Calculated properties

amorphous Ga-Zn mixed oxide with a molar Ga-to-Zn ratio of 1:5, O atom (bonded to 4 Zn; 3.13 Å from the defect) at an O vacancy holding two H (charge 0; as two H on metals; the missing O was bonded to 4 Zn; nearest metals Zn at 2.0 Å, Zn at 2.1 Å, Zn at 2.4 Å, Zn at 2.8 Å and Zn at 2.9 Å) by DFT (r2SCAN) (remark: not checked against measurements; a learned potential made the glass; includes a lasting rearrangement of the glass; with the core hole its sign may differ) → initial-state oxygen 1s core-electron binding energy minus its mean value in the film without defects -0.07 eV, initial-state O 1s core-level binding energy shift relative to the same atom in the defect-free structure -0.28 eV
bare (010) face of alpha-phase MoO$_{3}$, ligand transfer O* + SOF2 → O-SOF* + F*, which hands F to a top Mo atom (originally bonded to 6 O), periodic surface cell, 1.29 nm² in area by r2SCAN+rVV10 (remark: the slab may be too thin) → r(F-Mo) at the TS, bond formed 2.02 Å, r(S-O) at the TS, bond formed 2.01 Å, interatomic S-F distance in the activated complex (bond cleaved by the reaction) 2.37 Å, lower bound on the imaginary frequency of the transition state 205 cm-1